{"compound": "Mg2GeSiO6", "space_group": "P21/c", "system": "(010) surface, 10.1 Å film", "method": "r2SCAN", "surface formation energy [J/m²]": 1.5}
{"compound": "Hf4NbN4 (hafnium niobium nitride)", "space_group": "No. 87", "system": "(001) facet, film thickness 9.1 Å", "method": "MACE-MPA-0 (machine-learned potential)", "surface formation energy [J/m²]": 1.5}